B2 CoTi in Pm-3m / r²SCAN / mean density of states in a window of roughly ±0.2 eV centred on E_F 0.618 states/eV per atom / average band velocity magnitude at E_F 4.113 10⁵ m/s / spin polarisation in the vicinity of the Fermi level 65.93 % / maximum local spin moment 1.371 μ_B
Ti₂NbCN₂ in No. 156 / revTPSS / mean density of states in a window of roughly ±0.2 eV centred on E_F 0.373 states/eV per atom
NbWS₄, two-dimensional (2D) nanosheet / r²SCAN / mean density of states in a window of roughly ±0.2 eV centred on E_F 0.409 states/eV per atom
WMoN2 in P3m1, +0.75% biaxial strain in the (11-20) plane / PBE / mean density of states in a window of roughly ±0.2 eV centred on E_F 0.686 states/eV per atom / strain-induced change in total energy 1.716 meV/atom / mean biaxial stress (tension positive) 3.212 GPa